DFT results

Calculations on Ga2TeSe (R3m) (-1.2% biaxial strain in the (0001) plane) with rev-vdW-DF2 yield a strain-induced change in total energy of 2.316 meV per atom and a ⟨σ_∥⟩ (tension positive) of -1.102 GPa.
With PBEsol, we obtain for Cd5SeTe4 (R3m) (-3.6% biaxial strain in the (0001) plane, other dimensions held) an effective mass of electrons of 0.06 m0.
Calculations on PtSn4Te10 (P-3m1) (under 2 GPa) with rev-vdW-DF2 yield a cell volume per atom of 28.7 Å³/atom.
Calculations on ordered Sc0.5Al0.5N (P3m1) (under 3 GPa) with PBE yield a cell volume per atom of 12.3 Å³/atom.
With PBE, we obtain for ordered CsAgSi0.5Ge0.5O3 (C2) (remark: doubtful: it includes the strain energy of another functional's geometry) an enthalpy of formation of -1.51 eV per atom.
With PBE, we obtain for Ga2NP (P-4m2) an effective mass of electrons of 0.08 m0.
With LDA, we obtain for GeMgO3 ilmenite (under 2.5 GPa) an effective mass of electrons of 0.34 m0.
With WC, we obtain for ordered Hf0.75Zr0.25N (C2/m) (remark: doubtful: it includes the strain energy of another functional's geometry) an enthalpy of formation of -1.89 eV per atom.